{"compound": "HfSSe (Se-Hf-S from the bottom) on ZrS2 bilayer with the ZrS2 layer on AbC and the HfSSe layer on CbA sites", "system": "sites lettered from the bottom, anions in capitals, strained to a common lattice", "method": "HSE06-D3(BJ) on r2SCAN+rVV10 geometries", "remark": "not checked against measurements; sensitive to the layer spacing, which this method didn't relax", "relative stacking energy (AbC AcB set to zero) [meV per unit cell]": 106.67}
{"compound": "ZrSSe (Se-Zr-S from the bottom) on ZrS2 bilayer with the ZrS2 layer on AbC and the ZrSSe layer on CbA sites", "system": "sites lettered from the bottom, anions in capitals, strained to a common lattice", "method": "optB86b-vdW", "remark": "not checked against measurements; sensitive to the choice of valence shells", "relative stacking energy (AbC AcB set to zero) [meV per unit cell]": 65.68, "van der Waals gap (distance between facing atomic planes) [Å]": 3.523}
{"compound": "a bilayer of SnSSe (S-Sn-Se from the bottom) on PtSe2 in AbC BaC stacking", "system": "sites lettered from the bottom, anions in capitals, strained to a common lattice", "method": "HSE06-D3(BJ) on r2SCAN+rVV10 geometries", "remark": "not checked against measurements; sensitive to the layer spacing, which this method didn't relax", "relative stacking energy (AbC AcB set to zero) [meV per unit cell]": -9.70}
{"compound": "antiparallel bilayer of CdI2-type ZnCl2 in AbC CbA stacking", "system": "sites lettered from the bottom, anions in capitals", "method": "rev-vdW-DF2", "remark": "not checked against measurements", "relative stacking energy (AbC AcB set to zero) [meV per unit cell]": 45.85, "van der Waals gap (distance between facing atomic planes) [Å]": 3.592}